DFT results

With B2GP-PLYP-D3(BJ)//ωB97X-D3(BJ), we obtain for the gas-phase EI fragmentation pathway WF$_{4}$ + e⁻ → WF$_{3}$ + F⁺ + 2e⁻ (remark: not checked against measurements; a ground state's spin is unsure) a thermochemical threshold energy at 0 K of 22.84 eV.

Calculations on the gas-phase dissociative electron attachment e⁻ + SnFCl2 → SnFCl + Cl⁻ with PBE0-D3(BJ)//ωB97X-D3(BJ) (remark: not checked against measurements) yield a thermochemical threshold energy at 0 K of -1.72 eV.